First-principles data

formula, case, functional, remark, result
"Si(111), with one H on each top Si atom", "etch step (*Si)SiCl3 + Cl(g) → *Si• + SiCl4(g) (Cl• breaking the last Si-Si back bond; once the site has reacted with 2 HCl), 1.15 nm² cell", r²SCAN+rVV10, this method missed its lab check on barriers; a barrierless path may exist; its electronic state is in doubt; semilocal DFT tends to lower or remove radicals' barriers; the path was followed in a higher electronic state, activation barrier (from the adsorbed state) 0.30 eV; reverse barrier (from the adsorbed products) 3.07 eV
HfF4(100) carrying one additional HfF4 formula unit, "ligand transfer F* + SiCl2(CH3)2 → Cl* + SiFCl(CH3)2, which hands Cl to the added Hf atom (originally bonded to 6 F), periodic surface cell, 1.52 nm² in area", ωB97M-V//r²SCAN+rVV10, r2SCAN+rVV10 missed its lab check on barriers, "activation barrier (from the adsorbed state) 0.64 eV; transition-state energy (relative to the separated reactants) -0.05 eV; reverse barrier (from the adsorbed products) 0.99 eV; overall barrier (largest rise from any state to a later one, desorption included) 0.83 eV"
bare m-HfO2(-111), "reaction ZrCl4 → ZrCl3* + Cl* (dissociative adsorption), slab model with a 1.31 nm² lateral cell", RPBE//r²SCAN+rVV10, r2SCAN+rVV10 missed its lab check on barriers, activation barrier (from the adsorbed state) 0.50 eV; transition-state energy (relative to the separated reactants) -0.55 eV; reverse barrier 0.19 eV
hydroxylated α-cristobalite SiO2(101) with 4.9 single silanols per nm², "reaction O-H* + MgCp2 → O-Mg(C5H5)* + CpH (first ligand exchange), slab model with a 1.63 nm² lateral cell", ωB97M-V//r²SCAN+rVV10, r2SCAN+rVV10 missed its lab check on barriers, "activation barrier (from the adsorbed state) 0.48 eV; transition-state energy (relative to the separated reactants) -0.35 eV; reverse barrier (from the adsorbed products) 0.75 eV; overall barrier (largest rise from any state to a later one, desorption included) 0.70 eV"
β-Si3N4(0001) with 6.0 NH2 and 6.0 NH per nm², "reaction N-MoCl4* + NH3 → N-MoCl3(NH2)* + HCl (co-reactant's ligand exchange; following N-H* + MoCl5 → N-MoCl4* + HCl; the grafted Mo is bonded to one N of the surface; one surface proton has also moved), 1.50 nm² cell", rev-vdW-DF2//r²SCAN+rVV10, r2SCAN+rVV10 missed its lab check on barriers, activation barrier (from the adsorbed state) 1.29 eV; transition-state energy (relative to the separated reactants) 0.48 eV
clean germanium (001) surface with a 2×1 reconstruction, "reaction SiH4(g) → SiH3* + H* (dissociative adsorption; SiH3 goes to the P atom and H to the Ge atom) at the two atoms of one dimer (bare Ge and bare P), slab model with a 2.56 nm² lateral cell", rev-vdW-DF2//r²SCAN+rVV10, r2SCAN+rVV10 missed its lab check on barriers, activation barrier (from the adsorbed state) 0.53 eV; transition-state energy (relative to the separated reactants) 0.22 eV; reverse barrier 1.32 eV; overall barrier (largest rise from any state to a later one) 0.53 eV
a-TiO2 (4.1 OH/nm²), "reaction C5H7O2* + H2O → Hacac + OH* at a full inhibitor layer of acetylacetone (enol) (bound by Hacac + OH* → C5H7O2* + H2O; 2.0 per nm²), 1.46 nm² of surface per supercell", ωB97M-V//r²SCAN+rVV10, r2SCAN+rVV10 missed its lab check on layers' densities and losses; one patch of a glass that a learned potential made, activation barrier (from the adsorbed state) 0.67 eV; transition-state energy (relative to the separated reactants) 0.06 eV; reaction energy (from the separated reactants to the adsorbed products) -0.03 eV; reaction energy (from the separated reactants to the separated products) 0.90 eV; desorption energy of the gaseous product 0.92 eV
hydrogen-terminated Si(001)-2×1 surface, "reaction GaCl3(g) + H* → GaCl2* + HCl(g) (exchange with a surface group; the two bonds swap partners) at a surface Ge atom next to Si, slab model with a 2.36 nm² lateral cell", HSE06-D3(BJ)//r²SCAN+rVV10, not checked against measurements, "activation barrier (from the adsorbed state) 1.09 eV; transition-state energy (relative to the separated reactants) 0.26 eV; reverse barrier (from the adsorbed products) 0.82 eV; overall barrier (largest rise from any state to a later one, desorption included) 1.09 eV"
amorphous phase of In2O3, "reaction In-O + H2O → In-OH + H-O of one molecule with one In-O bond, for the bond with the lowest-lying transition state identified", r²SCAN on r²SCAN+rVV10 geometries, "barely checked against measurements; a learned potential made the glass; probably about 0.2 eV too low, to judge by coupled cluster on molecules; the search is unsure in glasses with a metal; the molecule may have easier ways to react; the attacked bond doesn't fully break", activation barrier (from the molecule's lowest state beside the bond) 0.47 eV
"bilayer-stepped 4H-SiC(000-1), otherwise H-saturated", "reaction SiH4(g) → SiH3* + H* (dissociative adsorption; SiH3 goes to the C atom and H to the Si atom) at an atom of a step's edge and a top atom bonded to it (bare Si and bare C), slab model with a 2.62 nm² lateral cell", HSE06-D3(BJ)//r²SCAN+rVV10, r2SCAN+rVV10 missed its lab check on barriers, activation barrier (from the adsorbed state) 0.12 eV; transition-state energy (relative to the separated reactants) -0.36 eV; reverse barrier 2.93 eV; overall barrier (largest rise from any state to a later one) 0.12 eV
hydroxylated alpha-Al2O3 (0001) surface with 15.3 bridging OH groups per square nanometre, "reaction O-SiMe3* + AlMe3 → O-AlMe2* + SiMe4 (inhibitor's displacement; following O-H* + SiMe3(NMe2) → O-SiMe3* + HNMe2; the grafted Si is bonded to one O of the surface), slab model with a 1.37 nm² lateral cell", RPBE//r²SCAN+rVV10, not checked against measurements; a higher saddle may lie on the way; other bonds change too, "activation barrier (from the adsorbed state) 2.02 eV; transition-state energy (relative to the separated reactants) 2.92 eV; reverse barrier (from the adsorbed products) 3.95 eV; overall barrier (largest rise from any state to a later one, desorption included) 2.92 eV"
"Si0.75Ge0.25(001)-(2×1) with H background coverage around the reaction site, fully strained to Si (−1.0%)", "reaction Ge2H6(g) → GeH3* + GeH3* (dissociative adsorption) at the two atoms of one dimer (bare Ge and bare Ge), slab model with a 2.36 nm² lateral cell", rev-vdW-DF2//r²SCAN+rVV10, r2SCAN+rVV10 missed its lab check on barriers; one random arrangement of the alloy, activation barrier (from the adsorbed state) 0.89 eV; transition-state energy (relative to the separated reactants) 0.40 eV; overall barrier (largest rise from any state to a later one) 0.89 eV
bare TiN(100), "reaction [C4H9S]* + Ru(dmbd)(CO)3 → [C4H9S]Ru(dmbd)(CO)2* + CO (Ru(dmbd)(CO)3 = tricarbonyl(2,3-dimethylbutadiene)ruthenium) at a full inhibitor layer of butanethiol (bound by BuSH → C4H9S* + ½ H2; 5.6 per nm²), 1.78 nm² cell", rev-vdW-DF2//r²SCAN+rVV10, "not checked against measurements; from a constrained structure, not a true saddle; its electronic state is in doubt; the reference layer relaxed to a lower form", activation barrier (from the adsorbed state) 5.53 eV
clean GaP(110), "reaction Te (adatom) + P (top layer) → Te (top layer) + P (adatom) (an adatom's exchange into the top layer), 1.25 nm² cell", RPBE//r²SCAN+rVV10, not checked against measurements; a lower path may exist, activation barrier 1.77 eV; reverse barrier 1.05 eV
"AlN(10-10) fully covered by NH2 on the top Al sites and H on the top N sites, one per site", "reaction N-AlMe(OiPr)* + NH3 + NH3 → N-Al(NH2)(OiPr)* + CH4 + NH3 (co-reactant's ligand exchange; following N-H* + AlMe2(OiPr) → N-AlMe(OiPr)* + CH4; the grafted Al is bonded to one N and one NH2 of the surface), slab model with a 0.93 nm² lateral cell", r²SCAN+rVV10, this method missed its lab check on barriers; a higher saddle may lie on the way; the saddle covers only a later part of the step, "activation barrier (from the adsorbed state) 2.35 eV; transition-state energy (relative to the separated reactants) 1.44 eV; reverse barrier (from the adsorbed products) 2.38 eV; overall barrier (largest rise from any state to a later one, desorption included) 2.35 eV"
bare Mo(110) slab, "reaction BuCN → C5H8N* + H* (by C-H scission; BuCN = pentanenitrile), 1.12 nm² of surface per supercell", rev-vdW-DF2//r²SCAN+rVV10, r2SCAN+rVV10 missed its lab check on barriers, activation barrier (from the adsorbed state) 0.77 eV; transition-state energy (relative to the separated reactants) -2.67 eV
hydrogenated amorphous silicon (a-Si:H) containing 10% hydrogen (H12Si108 supercell), "reaction Si-Si + HF → Si-F + H-Si of one molecule with one Si-Si bond, cleaving one typical 2.36 Å bond, attacked Si 4-fold and leaving Si 4-fold coordinated by Si, angles to the bond at the leaving atom 88°, 102° and 111°", r²SCAN+rVV10, "barely checked against measurements; a learned potential made the glass; probably about 0.2 eV too low, to judge by coupled cluster on molecules; the highest of 2 saddles", activation barrier (from the molecule's lowest state beside the bond) 1.01 eV
H/Ge(100)-(2×1) at one H per dimer atom, "reaction Ge2H6 → GeH3* + GeH3*, 1.28 nm² of surface per supercell", r²SCAN+rVV10, this method missed its lab check on barriers, activation barrier (from the adsorbed state) 2.46 eV; transition-state energy (relative to the separated reactants) 2.08 eV
(11-20) facet of α-AlF3, "ligand transfer F* + HCl → Cl* + HF, which hands Cl to a top Al atom (originally bonded to 5 F), periodic surface cell, 1.39 nm² in area", HSE06-D3(BJ)//r²SCAN+rVV10, r2SCAN+rVV10 missed its lab check on barriers; a lower path may exist, "activation barrier (from the adsorbed state) 0.48 eV; transition-state energy (relative to the separated reactants) -0.28 eV; reverse barrier (from the adsorbed products) 0.65 eV; overall barrier (largest rise from any state to a later one, desorption included) 1.12 eV"
clean InP(110) slab, "reaction PH2C(CH3)3(g) → PHC(CH3)3* + H* (dissociative adsorption; PHC(CH3)3 goes to the In atom and H to the P atom) at two top atoms that surface each other across a trough (bare In and bare P), simulation box cross-sectional area: 1.47 nm2", HSE06-D3(BJ)//r²SCAN+rVV10, r2SCAN+rVV10 missed its lab check on barriers, activation barrier (from the adsorbed state) 0.69 eV; transition-state energy (relative to the separated reactants) -0.65 eV; reverse barrier 0.13 eV
"a-Si2N2O with NH2, OH and NH surface densities of 1.7, 3.4 and 3.4 nm⁻²", "reaction GeH4 → GeH3* + H* (with the H going to the surface's N or O, opening one of the surface's Si-N bonds), 1.18 nm² of surface per supercell", optB88-vdW//r²SCAN+rVV10, r2SCAN+rVV10 missed its lab check on barriers; an unconfirmed saddle; its edge-sharing tetrahedra may be unusually reactive; one patch of a glass that a learned potential made; the slab has a lower form, activation barrier (from the adsorbed state) 1.72 eV; transition-state energy (relative to the separated reactants) 1.39 eV
"hydroxylated wurtzite ZnO(0001), with 5.6 bridging OH per nm²", "etch step *Zn + *OH + HCl(g) → *Zn-Cl + H2O(g) (HCl turning OH into H2O), 1.08 nm² cell", r²SCAN+rVV10, not checked against measurements; no saddle was found; the polar slab has an unscreened field, "activation barrier (from the start of the path) 0.00 eV; overall barrier (largest rise from any state to a later one, desorption included) 1.10 eV"
bare Cu(110) slab, "reaction aniline → NHPh* + H* (by N-H scission), 1.08 nm² of surface per supercell", r²SCAN+rVV10, this method missed its lab check on barriers, activation barrier (from the adsorbed state) 1.22 eV; transition-state energy (relative to the separated reactants) -0.48 eV
clean GaAs(001)-β2(2×4), "reaction Ga(C2H5)3(g) → Ga(C2H5)2* + C2H5* (dissociative adsorption) at the two atoms of one dimer (bare As and bare As), the dimer is a top one, 2.55 nm² cell", HSE06-D3(BJ)//r²SCAN+rVV10, r2SCAN+rVV10 missed its lab check on barriers, activation barrier (from the adsorbed state) 1.24 eV; transition-state energy (relative to the separated reactants) 0.14 eV; reverse barrier 2.07 eV; overall barrier (largest rise from any state to a later one) 1.24 eV
amorphous-phase AlOF, "ligand transfer F* + SiHCl(CH3)2 → Cl* + SiHF(CH3)2, which hands Cl to a top Al atom (originally bonded to 4 F and 2 O), periodic surface cell, 1.39 nm² in area", HSE06-D3(BJ)//r²SCAN+rVV10, r2SCAN+rVV10 missed its lab check on barriers; one site of one small amorphous model; the starting site has a lower form, "activation barrier (from the adsorbed state) 1.23 eV; transition-state energy (relative to the separated reactants) 0.37 eV; reverse barrier (from the adsorbed products) 1.63 eV; overall barrier (largest rise from any state to a later one, desorption included) 1.23 eV"
otherwise H-terminated Si(001)-(2×1), "reaction SiHCl3(g) → SiHCl2* + Cl* (dissociative adsorption; SiHCl2 goes to the Sn atom and Cl to the Si atom) at the two atoms of one dimer (bare Si and bare Sn), slab model with a 2.36 nm² lateral cell", RPBE//r²SCAN+rVV10, r2SCAN+rVV10 missed its lab check on barriers, activation barrier (from the adsorbed state) 0.53 eV; transition-state energy (relative to the separated reactants) 0.71 eV; reverse barrier 1.68 eV; overall barrier (largest rise from any state to a later one) 0.71 eV
"bare tetragonal W2N(001), of the β-Mo2N type", "reaction H2 → H* + H* (on the surface's metal atoms), 1.46 nm² cell", optB88-vdW//r²SCAN+rVV10, r2SCAN+rVV10 missed its lab check on barriers; its electronic state is in doubt; the adsorbed molecule has a nearly broken bond; the slab has a lower form, activation barrier (from the adsorbed state) 0.07 eV
"Si(001) 2×1 surface, H-terminated away from the reaction site, with one Sb atom immediately beneath the site", "reaction SiH2Cl2(g) → SiH2Cl* + Cl* (dissociative adsorption) at the two atoms of one dimer (bare Si and bare Si), slab model with a 2.36 nm² lateral cell", r²SCAN+rVV10, this method missed its lab check on barriers, activation barrier (from the adsorbed state) 0.33 eV; transition-state energy (relative to the separated reactants) -0.04 eV; reverse barrier 1.45 eV; overall barrier (largest rise from any state to a later one) 0.33 eV
bare W(110) slab, "reaction OctSH → C8H17S* + H* (OctSH = 1-octanethiol), 1.48 nm² of surface per supercell", rev-vdW-DF2//r²SCAN+rVV10, r2SCAN+rVV10 missed its lab check on barriers; crowded by its periodic images, activation barrier (from the adsorbed state) 0.33 eV; transition-state energy (relative to the separated reactants) -1.93 eV
amorphous MoO3 with 4.1 OH per nm² (a model of molybdenum's native oxide), "reaction MoO2Cl2 → MoO2Cl* + Cl*, 1.46 nm² cell", ωB97M-V//r²SCAN+rVV10, "r2SCAN+rVV10 missed its lab check on barriers; a lower path may exist; from a constrained structure, not a true saddle; one patch of a glass that a learned potential made", activation barrier (from the adsorbed state) 0.35 eV; transition-state energy (relative to the separated reactants) -0.34 eV